Simulation summary

The reaction GeCl4(g) → GeCl3* + Cl* (dissociative adsorption) at the two atoms of one dimer (bare Ge and bare Ge) on otherwise H-covered Ge(001)-2×1 (2.56 nm² cell) was studied in transition-state theory on HSE06-D3(BJ)//r2SCAN+rVV10 with a ωB97M-V cluster correction (remark: r2SCAN+rVV10 missed its lab check on barriers), where its log10 of the rate of crossing the barrier in s⁻¹ (from the gas at 1 Torr, per free site, 300 °C) equals 3.3, its log10 of the rate of crossing the barrier in s⁻¹ (from the gas at 1 Torr, per free site, 400 °C) equals 3.1, its log10 of the rate of crossing the barrier in s⁻¹ (from the gas at 1 Torr, per free site, 500 °C) equals 2.9, its log10 of the rate constant of crossing the barrier in s⁻¹ (from the adsorbed state, 300 °C) equals 9.4, its log10 of the rate constant of crossing the barrier in s⁻¹ (from the adsorbed state, 400 °C) equals 9.9 and its log10 of the rate constant of crossing the barrier in s⁻¹ (from the adsorbed state, 500 °C) equals 10.2. Within transition-state theory on r2SCAN+rVV10, the reaction O-AlCl(OH)* + H2O → O-Al(OH)2* + HCl (co-reactant's ligand exchange; following O-H* + AlCl3 → O-AlCl2* + HCl and then O-AlCl2* + H2O → O-AlCl(OH)* + HCl; the grafted Al is bonded to one O and one OH of the surface) on α-cristobalite SiO2(101) with 4.9 single silanols per nm² (1.63 nm² cell) (remark: this method missed its lab check on barriers; a higher saddle may lie on the way; the products lie above the transition state) is found to have a log10 of the rate of crossing the barrier in s⁻¹ (from the gas at 1 Torr, per free site, 200 °C) of 1.3, a log10 of the rate of crossing the barrier in s⁻¹ (from the gas at 1 Torr, per free site, 300 °C) of 1.3, a log10 of the rate of crossing the barrier in s⁻¹ (from the gas at 1 Torr, per free site, 400 °C) of 1.4, a log10 of the rate constant of crossing the barrier in s⁻¹ (from the adsorbed state, 100 °C) of -0.6, a log10 of the rate constant of crossing the barrier in s⁻¹ (from the adsorbed state, 200 °C) of 2.2 and a log10 of the rate constant of crossing the barrier in s⁻¹ (from the adsorbed state, 300 °C) of 4.0. Within transition-state theory on HSE06-D3(BJ)//r2SCAN+rVV10 with a CCSD(T) cluster correction, the etch step (*Si)2(*SiH)Si• + BCl3(g) → (*Si)2(*SiH)SiCl + BCl2(g) (the dangling bond taking Cl from BCl3) on H/Si(100)-(2×1) with H-Si-Si-H dimers (computational cell spanning 1.18 nm² in the surface plane) (remark: this method missed its lab check on barriers; semilocal DFT tends to lower or remove radicals' barriers; the products lie above the transition state) is found to have a log10 of the rate of crossing the barrier in s⁻¹ (from the gas at 1 Torr, per free site, 25 °C) of -11.1, a log10 of the rate of crossing the barrier in s⁻¹ (from the gas at 1 Torr, per free site, 250 °C) of -5.3, a log10 of the rate of crossing the barrier in s⁻¹ (from the gas at 1 Torr, per free site, 600 °C) of -2.0, a log10 of the rate constant of crossing the barrier in s⁻¹ (from the adsorbed state, 25 °C) of -6.4, a log10 of the rate constant of crossing the barrier in s⁻¹ (from the adsorbed state, 250 °C) of 2.1 and a log10 of the rate constant of crossing the barrier in s⁻¹ (from the adsorbed state, 600 °C) of 6.6. The reaction PH3(g) → PH2* + H* (dissociative adsorption; PH2 goes to the Ga atom and H to the As atom) at two bonded surface atoms (bare Ga and bare As) on clean GaAs(110), strained by +3.0% in its plane (1.44 nm² cell) was studied in transition-state theory on r2SCAN+rVV10 (remark: this method missed its lab check on barriers), where its log10 of the rate of crossing the barrier in s⁻¹ (from the gas at 1 Torr, per free site, 400 °C) equals -1.0, its log10 of the rate of crossing the barrier in s⁻¹ (from the gas at 1 Torr, per free site, 550 °C) equals -0.4, its log10 of the rate of crossing the barrier in s⁻¹ (from the gas at 1 Torr, per free site, 700 °C) equals 0.2, its log10 of the rate constant of crossing the barrier in s⁻¹ (from the adsorbed state, 400 °C) equals 3.5, its log10 of the rate constant of crossing the barrier in s⁻¹ (from the adsorbed state, 550 °C) equals 5.1 and its log10 of the rate constant of crossing the barrier in s⁻¹ (from the adsorbed state, 700 °C) equals 6.2. The etch step (*C)2(*CH)CH + HF(g) → (*C)2CHF + *CH2 (HF breaking the C-C dimer bond) on diamond(100)-(2×1):H, one H per dimer carbon atom (computational cell spanning 1.01 nm² in the surface plane) was studied in transition-state theory on RPBE//r2SCAN+rVV10 (remark: r2SCAN+rVV10 missed its lab check on barriers), where its log10 of the rate of crossing the barrier in s⁻¹ (from the gas at 1 Torr, per free site, 25 °C) equals -44.0, its log10 of the rate of crossing the barrier in s⁻¹ (from the gas at 1 Torr, per free site, 250 °C) equals -23.6 and its log10 of the rate of crossing the barrier in s⁻¹ (from the gas at 1 Torr, per free site, 600 °C) equals -12.6. The ligand transfer F* + HCOOH → HCOO* + HF, which hands HCOO to a top Hf atom (originally bonded to 6 F) on HfF₄(100) facet (simulation cell with a 1.52 nm² cross-section parallel to the surface) was studied in transition-state theory on HSE06-D3(BJ)//r2SCAN+rVV10 (remark: r2SCAN+rVV10 missed its lab check on barriers; the products lie above the transition state), where its log10 of the rate of crossing the barrier in s⁻¹ (from the gas at 1 Torr, per free site, 350 °C) equals 2.2, its log10 of the rate constant of crossing the barrier in s⁻¹ (from the adsorbed state, 150 °C) equals -2.1, its log10 of the rate constant of crossing the barrier in s⁻¹ (from the adsorbed state, 250 °C) equals 0.7 and its log10 of the rate constant of crossing the barrier in s⁻¹ (from the adsorbed state, 350 °C) equals 2.6. The etch step (*N)2SiF2 + HCl(g) → (*N)SiClF2 + *NH (HCl breaking the Si-N back bond; once the site has reacted with 1 HF; the site also has a dative bond to *NH2) on F/NH-terminated β-Si₃N₄(0001) (6.0 F/nm², 6.0 NH/nm²) (computational cell spanning 1.50 nm² in the surface plane) was studied in transition-state theory on RPBE//r2SCAN+rVV10 (remark: r2SCAN+rVV10 missed its lab check on barriers), where its log10 of the rate of crossing the barrier in s⁻¹ (from the gas at 1 Torr, per free site, 25 °C) equals -46.5, its log10 of the rate of crossing the barrier in s⁻¹ (from the gas at 1 Torr, per free site, 250 °C) equals -25.7 and its log10 of the rate of crossing the barrier in s⁻¹ (from the gas at 1 Torr, per free site, 600 °C) equals -14.6. Within transition-state theory on rev-vdW-DF2//r2SCAN+rVV10, the etch step CF4(g) → CF2 (on 1 O) + 2 F (each on 1 Al), with the surface's O-Al formed, and O-Al parted (CF4 breaking its C-F bond) on clean α-Al₂O₃(0001) surface (simulation cell with a 1.37 nm² cross-section parallel to the surface) (remark: not checked against measurements) is found to have a log10 of the rate of crossing the barrier in s⁻¹ (from the gas at 1 Torr, per free site, 25 °C) of -20.9, a log10 of the rate of crossing the barrier in s⁻¹ (from the gas at 1 Torr, per free site, 250 °C) of -11.0, a log10 of the rate of crossing the barrier in s⁻¹ (from the gas at 1 Torr, per free site, 600 °C) of -5.6, a log10 of the rate constant of crossing the barrier in s⁻¹ (from the adsorbed state, 25 °C) of -14.7, a log10 of the rate constant of crossing the barrier in s⁻¹ (from the adsorbed state, 250 °C) of -3.1 and a log10 of the rate constant of crossing the barrier in s⁻¹ (from the adsorbed state, 600 °C) of 3.1. Within transition-state theory on r2SCAN+rVV10, the etch step (*C)3Si• + HF(g) → (*C)3SiF + H(g) (the dangling bond taking F from HF) on 4H-SiC(0001), with one H on each top Si atom (0.98 nm² cell) (remark: this method missed its lab check on barriers; a lower path may exist; on the hexagonally stacked one of this polytype's two terraces; semilocal DFT tends to lower or remove radicals' barriers) is found to have a log10 of the rate of crossing the barrier in s⁻¹ (from the gas at 1 Torr, per free site, 25 °C) of -6.4, a log10 of the rate of crossing the barrier in s⁻¹ (from the gas at 1 Torr, per free site, 250 °C) of -2.2, a log10 of the rate of crossing the barrier in s⁻¹ (from the gas at 1 Torr, per free site, 600 °C) of 0.3, a log10 of the rate constant of crossing the barrier in s⁻¹ (from the adsorbed state, 25 °C) of -1.0 and a log10 of the rate constant of crossing the barrier in s⁻¹ (from the adsorbed state, 250 °C) of 4.5. The ligand transfer F* + Htfac → tfac* + HF (tfac = trifluoroacetylacetonate), which hands tfac to a top Hf atom (originally bonded to 5 F and 3 O) on fluorinated m-HfO₂(1̄11), F areal density 18.3 × 10¹⁴ cm⁻² (simulation cell with a 1.31 nm² cross-section parallel to the surface) was studied in transition-state theory on ωB97M-V//r2SCAN+rVV10 (remark: r2SCAN+rVV10 missed its lab check on barriers; the barrier may be largely the molecule's release from another site; the starting site has a lower form; the surface is metastable, as it has a lower form), where its log10 of the rate of crossing the barrier in s⁻¹ (from the gas at 1 Torr, per free site, 150 °C) equals -5.6, its log10 of the rate of crossing the barrier in s⁻¹ (from the gas at 1 Torr, per free site, 250 °C) equals -4.6, its log10 of the rate of crossing the barrier in s⁻¹ (from the gas at 1 Torr, per free site, 350 °C) equals -3.9, its log10 of the rate constant of crossing the barrier in s⁻¹ (from the adsorbed state, 150 °C) equals -5.0, its log10 of the rate constant of crossing the barrier in s⁻¹ (from the adsorbed state, 250 °C) equals -1.6 and its log10 of the rate constant of crossing the barrier in s⁻¹ (from the adsorbed state, 350 °C) equals 0.7. The etch step *Ga + *OH + HF(g) → *Ga-F + H2O(g) (HF turning OH into H2O; once the site has reacted with 1 HF) on bare β-Ga2O3(010) (1.37 nm² cell) was studied in transition-state theory on HSE06-D3(BJ)//r2SCAN+rVV10 (remark: not checked against measurements; the products lie above the transition state; the surface is metastable, as it has a lower form), where its log10 of the rate of crossing the barrier in s⁻¹ (from the gas at 1 Torr, per free site, 250 °C) equals 4.4 and its log10 of the rate of crossing the barrier in s⁻¹ (from the gas at 1 Torr, per free site, 600 °C) equals 3.7. Within transition-state theory on HSE06-D3(BJ)//r2SCAN+rVV10, the reaction CH3(g) + H* → CH4(g) (abstraction by a radical) at a surface N atom on hydrogen-terminated InN(0001̄) surface (H on 3 of every 4 surface atoms, 1.30 nm² slab cell) (remark: r2SCAN+rVV10 missed its lab check on barriers) is found to have a log10 of the rate of crossing the barrier in s⁻¹ (from the gas at 1 Torr, per free site, 400 °C) of 2.1, a log10 of the rate of crossing the barrier in s⁻¹ (from the gas at 1 Torr, per free site, 550 °C) of 2.5, a log10 of the rate of crossing the barrier in s⁻¹ (from the gas at 1 Torr, per free site, 700 °C) of 2.8 and a log10 of the rate constant of crossing the barrier in s⁻¹ (from the adsorbed state, 400 °C) of 8.9.